- tetragonal Ir2 P2 Pm1 [P4/nmm]: r2SCAN shear modulus 88 GPa, E 230 GPa
- orthorhombic strontium plumbate(100) surface: r2SCAN surface energy 1.02 J m⁻²
- tetragonal Ca2 Co1 N2 Ni1 [P42/mnm], V_N (q = 0), N-rich growth conditions: r2SCAN E_form 3.59 eV
- tetragonal As4 Be1 Ge2 Zn1 [I-4]: the study of doping limits (r2SCAN, against HSE06's band edges) n-type doping limit below the CBM 0.267 eV, VBM-referenced Fermi energy at the hole-doping limit -0.30 eV
- orthorhombic N6 Ta3 Zr1(010) surface [Pmc21]: r2SCAN vacuum work function 5.98 eV
- orthorhombic Hf1 O1 Ti2 [Cmmm]: r2SCAN total magnetic moment per atom 0.00 Bohr magnetons per atom
- tetragonal Pr4 Sb1 Te3 [I4/mmm]: r2SCAN shear modulus 28 GPa, E 72 GPa
- orthorhombic silver tantalate: HSE06 heat of formation -2.09 eV atom⁻¹
- tetragonal Ag1 Hg2 [I4/mcm]: r2SCAN+rVV10 density 12.96 g/cm^3, crystal binding energy relative to isolated atoms 1.52 eV atom⁻¹, electronic DOS g(EF) 0.35 per eV per atom
- tetragonal Ag1 Al1 Hg2 Te4 [I-42m]: r2SCAN+rVV10 total magnetic moment per atom 0.00 Bohr magnetons per atom
- CoIr3 [I4/mmm]: r2SCAN heat of formation 0.00 eV atom⁻¹
- Sr16CoSc7W8O48 [P1]: r2SCAN+U shear modulus 75 GPa, E 194 GPa
- hexagonal Bi3 Cu1 La5(10-12) surface [P63/mcm]: r2SCAN+rVV10 vacuum work function 3.14 eV
- orthorhombic ordered CdTe0.5S0.5(210) surface [Pna21]: r2SCAN+rVV10 surface energy 0.42 J m⁻²
- tetragonal Ag2 La1 Mg4 [P42/mnm]: r2SCAN+rVV10 B0 54 GPa
- orthorhombic Dy1 Ga1 Pd2(101) surface [Pnma]: r2SCAN r2SCAN molecular adsorption energy of H2S -0.87 eV